Simulation summary

formula, space group, system, functional, remark, result, expt.
chalcopyrite CdGeAs2, I-42d, -, DFT (r2SCAN), -, E_f -0.2 eV/atom, formation enthalpy -64.8 kJ/mol
rhombohedral AlPtSr2, R3m, ε_biax = +2.4% in the (0001) plane, hybrid DFT (HSE06), -, calculated Eg 0.0 eV, -
hexagonal PbS2, P63mc, -, HSE12s, -, effective mass of electrons 0.31 mₑ, -
trigonal Ti2CN, P-3m1, "P-3m1 configuration, 100% heteroatomic pairs", GFN1-xTB (tight binding), -, total energy with respect to the P-3m1 configuration with 33% unlike-atom pairs -2.879 meV atom⁻¹, -
trigonal Pd2CoW2Si4, P3m1, -, DFT (r2SCAN), -, average DOS within approximately ±0.2 eV of the Fermi level 0.581 states/eV per atom, -
tetragonal AuCoLa2Mg, P4/mmm, -, DFT (r2SCAN), -, average DOS within approximately ±0.2 eV of the Fermi level 0.575 states/eV per atom, -
orthorhombic Ga2AlZn3Au6Sr3, F222, ε_biax = -1.5% in the (010) plane, SOGGA, -, average DOS within approximately ±0.4 eV of the Fermi level 0.458 states/eV per atom, -
Rh4Ru, R-3m, -, HSEsol, -, average DOS within approximately ±0.2 eV of the Fermi level 0.879 states/eV per atom, -
monoclinic Cu2Te2Se, C2/m, lattice fixed to that of Ag2Te2Se, DFT (PBEsol), -, average DOS within approximately ±0.2 eV of the Fermi level 0.671 states/eV per atom, -
Mg4TeSeS10, P-1, at 1 GPa, M11-L, -, average DOS within approximately ±0.4 eV of the Fermi level 0.262 states/eV per atom, -
trigonal PbSi3CGe3, P3m1, -, hybrid DFT (HSE06), -, average DOS within approximately ±0.2 eV of the Fermi level 0.029 states/eV per atom, -
trigonal MoV5, P-3m1, -, hybrid DFT (HSE06), doubtful: it relaxed to a cell whose proportions differ from the given one's by over 8%, elastic stiffness c33 261.2 GPa; elastic stiffness c44 76.67 GPa; νH 0.384; longitudinal acoustic velocity (polycrystalline average) 6.310 km s⁻¹; transverse sound velocity vt of the polycrystalline aggregate 2.735 km s⁻¹; Debye temperature from elastic constants 386.9 K, -